{"formula": "MnFe₂Co", "sg": "P4mm, #99", "case": "(110) surface plane, 6.0 Å thick layer", "xc": "DFT-PBE", "DOS near E_F (about ±0.2 eV) [states/eV per atom]": 1.354, "spin polarization around the Fermi energy [%]": 0.89, "maximum atom-resolved spin moment [μB]": 3.141}
{"formula": "HfZrTiN₃", "sg": "P3m1, #156", "case": "neutral vacancy on the Zr sublattice, 24-atom supercell", "xc": "DFT-r2SCAN", "mean radial shift ⟨Δr⟩ of the defect's first neighbours (negative if inward) [Å]": 0.060, "maximum change in position of a host atom [Å]": 0.122}